amorphous SiO2/HfO2 with an oxide layer of 75% Al and 25% Be / r2SCAN (remark: a learned potential made the glass) / ΔV_th: 0.067 V / thickness increase: 1.76 Å / energy per cation relative to the crystalline oxide: 0.456 eV
amorphous SiO2/HfO2 with an oxide layer of 75% Sr and 25% Te / r2SCAN (remark: a learned potential made the glass) / ΔV_th: -1.18 V / thickness increase: 2.79 Å / energy per cation relative to the crystalline oxide: -0.964 eV
amorphous SiO2/HfO2 with a dipole layer of Te oxide / r2SCAN (remark: a learned potential made the glass) / ΔV_th: -0.907 V / thickness increase: 3.68 Å / energy per cation relative to the crystalline oxide: -0.143 eV
amorphous SiO2/HfO2 with an oxide layer of 75% Ba and 25% Pa / r2SCAN (remark: a learned potential made the glass) / ΔV_th: -0.950 V / thickness increase: 3.20 Å / energy per cation relative to the crystalline oxide: -1.20 eV
amorphous SiO2/HfO2 with an oxide layer of 75% Al and 25% Nb / r2SCAN (remark: a learned potential made the glass) / ΔV_th: 0.291 V / thickness increase: 2.31 Å / energy per cation relative to the crystalline oxide: 0.300 eV
stack with a mixed oxide of aluminum (50%) and tungsten (50%) between amorphous SiO2 and amorphous HfO2 / r2SCAN (remark: a learned potential made the glass) / ΔV_th: 0.095 V / thickness increase: 3.17 Å / energy per cation relative to the crystalline oxide: 0.238 eV
amorphous SiO2/HfO2 with a dipole layer of Rb oxide / r2SCAN (remark: a learned potential made the glass) / ΔV_th: -2.17 V / thickness increase: 2.87 Å / energy per cation relative to the crystalline oxide: -1.72 eV
stack with a mixed oxide of beryllium (50%) and tantalum (50%) between amorphous SiO2 and amorphous HfO2 / r2SCAN (remark: a learned potential made the glass) / ΔV_th: 0.034 V / thickness increase: 2.18 Å / energy per cation relative to the crystalline oxide: 0.367 eV